r2SCAN+rVV10 run on bare Mo(110) surface, reaction MoCl5 → MoCl4* + Cl* at a full inhibitor layer of butylphosphonic acid (bound by BuPO3H2 → PC4H10O3* + ½ H2; 5.9 per nm²), less one molecule per cell,, 1.54 nm² cell (remark: not checked against measurements; a product has no bond to the surface, and might desorb; the inhibitors move aside, over an unknown barrier; the reference layer relaxed to a lower form) finished: reaction energy to the adsorbed products, relative to the separated reactants = -2.17 eV